* monoclinic Ca3Cu2In4 (C2/m): r²SCAN spectral position of the reflectivity minimum 410 nm, dip reflectivity R_dip 44 %
* tetragonal CaRhAs2 (I4/mmm): r²SCAN Im ε_inter at ħω = 0.5 eV 73, Im ε_inter at ħω = 0.75 eV 41, Im ε_inter at ħω = 1 eV 28, Im ε_inter at ħω = 1.25 eV 20, Im ε_inter at ħω = 1.5 eV 15, Im ε_inter at ħω = 2 eV 11